Calculated properties

formula  symmetry  case  theory  remark  Hf-177 isotropic HFCC [MHz]  ¹⁷⁷Hf dipolar HFC A_dip (A∥ = A_iso + 2A_dip) [MHz]
monoclinic hafnium oxide  P2_1/c  (Nb_Hf + Sc_Hf) complex, charge -1, spin 1/2, about C1 symmetry, nucleus: Hf with 7 O at 2.05 to 2.25 Å, 3.4 Å from the atom with the most spin  HSE06  hardly checked against measurements for such a metal; the isotropic part lacks core polarization  5.65  0.52